Simulation summary

| Formula | Space group | Case | Theory | Result | measured |
|---|---|---|---|---|---|
| BaPb2N2 | P-3m1 | - | hybrid DFT (HSE06) | computed lowest direct bandgap 1.015 eV | - |
| CsIn2ClBr2 | I4/mmm | - | DD-PBE0 | computed lowest direct bandgap 3.430 eV | - |
| Cd2HgBe2Se5 | R3m | - | TPSS | computed lowest direct bandgap 0.684 eV | - |
| PdCaO3 | P6_3mc | on the lattice of BaPdO3 | DFT-PBEsol | computed lowest direct bandgap 1.682 eV | - |
| Sn2GeSSe5 | P3m1 | +3.6% shear strain between [11-20] and [1-100] | r²SCAN50 | computed lowest direct bandgap 2.999 eV | - |
| Ga4SnSb2Se | I-42m | - | hybrid DFT (HSE06) | computed lowest direct bandgap 0.594 eV | - |
| tetradymite-type Bi2Te2Se | R-3m | -3% uniaxial strain along [1-100] | GW (G₀W₀@r²SCAN) | computed lowest direct bandgap 0.728 eV | Bi2Te2Se (R-3m): band gap = 0.3 eV (n-type) |
| MgRb2CsBr5 | Immm | -0.75% biaxial strain in the (100) plane | hybrid DFT (HSE06) | computed lowest direct bandgap 5.007 eV | - |
| GeSiS4 | I-4 | - | hybrid DFT (HSE06) | computed lowest direct bandgap 3.896 eV | - |
| InBaGeH | P3m1 | on the lattice of SrInGeH | HISS | computed lowest direct bandgap 1.598 eV | - |
| Mg2SeTe | P3m1 | - | DFT (r2SCAN) | computed lowest direct bandgap 2.402 eV | - |
| layered lithium niobite | - | +1.6% biaxial strain in the (11-20) plane | WC | computed lowest direct bandgap 1.484 eV | - |
| α-quartz germanium dioxide | P3_121 | -0.8% uniaxial strain along [1-100] | HSE12s | computed lowest direct bandgap 5.949 eV | unstrained GeO2 (hexagonal, quartz type, P3121): band gap = 6.6 eV |
| HgCd3S2Se2 | R3m | - | HISS | computed lowest direct bandgap 1.374 eV; reciprocal of the direction-averaged inverse hole effective mass 0.293 mₑ; G_H 18.64 GPa; VRH-averaged elastic modulus E 50.64 GPa; elastic stiffness constant C11 90.38 GPa; elastic stiffness constant C12 46.63 GPa | - |
| PdKCsGe2 | P-6m2 | - | DFT-PBEsol | computed lowest direct bandgap 0.378 eV | - |
| Cl | P21/c | at 4.5 GPa | r²SCAN+D3(BJ) | computed lowest direct bandgap 2.268 eV | - |